{"formula": "WTe2", "case": "two-dimensional (2D) nanosheet, -1.6% uniaxial strain in its plane, at right angles to a shortest lattice vector", "xc": "r2SCAN", "electron affinity [eV]": 3.41}
{"formula": "TiHfO4", "sg": "Cmmm, orthorhombic", "xc": "PBEsol", "remark": "without LO-TO splitting", "top optical phonon [cm-1]": 800}
{"formula": "CdHgS2", "sg": "R3m, rhombohedral", "case": "+1.2% biaxial strain in the (0001) plane", "xc": "r2SCAN", "lattice constant a [Å]": 4.234, "lattice constant c [Å]": 20.20, "density [g/cm³]": 5.991, "mean distance to the nearest neighbour [Å]": 2.566, "shortest distance from S to its first shell of neighbours [Å]": 2.560, "longest distance from S to its first shell of neighbours [Å]": 2.582}
{"formula": "PdCd3", "sg": "Pm-3m, cubic", "case": "-3% uniaxial strain along [001]", "xc": "PBEsol", "volume [Å³/atom]": 17.9}